Calculated properties

Au2 Ca3 Si3 [Cmcm]
functional: DFT-r2SCAN
shear modulus: 37.1 GPa
Young's modulus: 88.7 GPa
Poisson ratio: 0.20
density: 5.61 g/cm³
hydrostatic bulk modulus: 42.6 GPa
universal anisotropy index: 0.74

Zr2IrGa [P21/m]
functional: DFT-r2SCAN
mean Bader charge (Zr): 1.61 e
mean Bader charge (Ir): -2.33 e
mean Bader charge (Ga): -0.89 e

Ni1 S4 Ti1 V1 [Imma]
functional: DFT-HSE06
calculated band gap: 0.0 eV

Ni9 Ti2 Zn1 [P4/mmm]
functional: DFT-r2SCAN
absorption of a small sphere in water (400 to 700 nm): 9.2 μm²/μm³
absorption of a small sphere in water (700 to 1350 nm): 2.0 μm²/μm³

C2H8Cl2MnN4O2 [Iba2]
functional: r2SCAN+rVV10
electrons per atom (filled shells, Mn 3d): 5.2
band centre from the valence band top (filled shells, Mn 3d): -1.97 eV
electrons per atom (filled shells, C 2p): 1.6
band centre from the valence band top (filled shells, C 2p): -7.47 eV
electrons per atom (filled shells, O 2p): 4.8
band centre from the valence band top (filled shells, O 2p): -4.47 eV

Ca2 Ni3 Si5 [Ibam]
functional: DFT-r2SCAN
unscreened plasma energy of free electrons: 3.76 eV
least unscreened plasma energy over polarisations: 3.33 eV
lowest plasmon: 16.88 eV
plasmonic quality −ε1/ε2 at 633 nm: 0.23
sunlight absorbed by an opaque piece: 43 %
daylight through a 10 nm film: 37 %

Cu2HgS [I-42d]
functional: DFT-r2SCAN
volume: 21 Å³ per atom

Ga9 Mg2 Sn1 [P4/mmm]
functional: DFT-r2SCAN
remark: metallic, and in good metals electrons carry most of the heat
bulk over shear modulus: 12.0
longitudinal sound speed: 3.28 km/s
transverse sound speed: 0.90 km/s
mean sound speed: 1.03 km/s
Debye temperature: 115 K
minimum lattice thermal conductivity: 0.40 W/(m K)